First-principles data

With DD-RSH-CAM with spin-orbit coupling, we obtain for defect chalcopyrite zinc gallium telluride a calculated band gap Eg of 1.68 eV. In the lab, it shows a band gap of 1.35 eV (defect chalcopyrite, 298 K, structure assignment uncertain).

With DFT-HSE06, we obtain for 2H-tungsten ditelluride a calculated band gap Eg of 1.27 eV. Measurements on WTe2 (1T', 6-layer polytype) find a band gap of 0.06 eV (quantum spin Hall monolayer on bilayer graphene/6H-SiC, scanning tunneling spectroscopy).

Calculations on IrS4 [P21/m, #11] with DFT-HSE06 yield a calculated band gap Eg of 1.47 eV.

Calculations on SrCa26(O2)27 [I4/mmm] with DFT-HSE06 yield a calculated band gap Eg of 5.01 eV.